Computed values

Q: What does a mean-field microkinetic model on RPBE//rev-vdW-DF2 (worse than guessing on published processes) give for thermal ALD of MoSi2 on Si-terminated hexagonal MoSi2(10-11) from Mo(C6H6)2, then SiH4, then H2 (doses: 10 Pa for 2 s then 100 Pa for 10 s then 100 Pa for 10 s, with 5 s purges) (remark: this model missed its lab check; the model has no sink for the precursor's carbon, so any that stays limits growth; no growth of MoSi2; that may be false, as this functional puts deposition too far uphill)?
A: The net areal density of Mo atoms added per cycle at 400 °C is 0.00 atoms/nm² and the net areal density of Si atoms added per cycle at 400 °C is 0.00 atoms/nm².